Computed values

| Crystal | Case | Theory | Remark | Result |
|---|---|---|---|---|
| hydrogen interstitial (H_i) in amorphous In-Zn oxide with In:Zn = 2:1 | 168-atom model no. 5 | DD-PBE0 | a learned potential made the glass; not checked against measurements | (+1/-1) transition level below the conduction band minimum (most stable site for each charge state, hydride only for charge -1) -0.83 eV; E$_{CBM}$ − ε(+1/-1), each charge state in its own ground-state site -0.75 eV |
| CNH$_{2}$* dissociation to CNH* + H* at the (321) surface of molybdenum | - | harmonic transition-state theory on optB88-vdW//rev-vdW-DF2 | the same calculation in rev-vdW-DF2 missed its lab check on barriers | log10 of the forward rate constant in s⁻¹ at 200 °C 5.2; log10 of the forward rate constant in s⁻¹ at 300 °C 6.7; log10 of the forward rate constant in s⁻¹ at 400 °C 7.8; base-10 logarithm of the per-site reverse rate constant in s⁻¹ at 300 °C and unit coverages -1.4 |
| amorphous HfO2 with 6.7 OH per nm² | reaction MoO2Cl2 → MoO2Cl* + Cl* at a full inhibitor layer of aniline (bound by aniline + OH* → C6H6N* + H2O; 4.2 per nm²), 1.19 nm² cell | r²SCAN+rVV10 | not checked against measurements; an unconfirmed saddle; one patch of a glass that a learned potential made | ΔE‡ relative to the separated reactants 0.77 eV; E$_{TS}$ − E$_{IS}$, with the adsorbed state as initial state (IS) 1.28 eV; change in transition-state energy due to the inhibitor (inhibited − uninhibited, most favorable site on each) 2.51 eV |
| TiNBr on the N/Ti-terminated (100) surface of TiN | - | r²SCAN+rVV10//rev-vdW-DF2 | the same calculation in rev-vdW-DF2 missed its lab check | ΔE$_{f}$ [Ti(s), HBr(g), NH$_{3}$(g), H$_{2}$(g) reference] -2.15 eV |
| adsorption structure of H$_{2}$S on unterminated cubic TaN(100), distorted | coverage 0.65 × 10¹⁴ cm⁻², molecular state | RPA@PBEsol//r²SCAN+rVV10 | not checked against measurements; the program warned about an electronic state; the thin slab distorts; the surface is metastable, as it has a lower form; at best metastable, as a reacted form is lower in r2SCAN+rVV10 | ΔE$_{ads}$ (negative means binding) -0.68 eV |
| near-interface N-Ga3 dangling bond for SiO$_{2}$ on GaN(1-100) | 0.8 Å into the GaN from interface 1, total charge 0, reaction: N• + H2 → N-H + H | LC-ωPBE | one path at one site in one model; the products have a lower arrangement; not checked against measurements | E$_{a}$,rev 0.71 eV; energy of reaction (final minus initial state) -0.56 eV |
| pair of neutral H and Sn atoms in vacuum | classical trajectories on the repulsive branch of the lowest potential curve found, at the stated c.m. energy | scalar-relativistic PBE0 | not checked against measurements | σ$_{m}$ at 100 eV 1.14 Å²; σ$_{m}$ at 300 eV 0.539 Å²; σ$_{m}$ at 1000 eV 0.200 Å²; σ$_{m}$ at 3000 eV 0.0640 Å² |
| Pd at the Σ11 (113)[1-10] symmetric tilt grain boundary in fcc Cu | substituting for Cu 2.2 Å from the boundary plane, one solute atom per 0.85 nm² | r²SCAN | this method missed its lab check | impurity segregation energy with respect to the substitutional position in bulk Cu (negative = attractive) -0.01 eV |